First-principles data

With HSE06 on r²SCAN geometries, we obtain for an O atom (bonded to 4 In at 2.14 to 2.40 Å) in InGaZnO₄ in the amorphous state (quenched structure 8, no defects) (remark: such values missed their lab check; a learned potential made the glass) a ¹⁷O quadrupolar coupling constant C_Q of -1.95 MHz.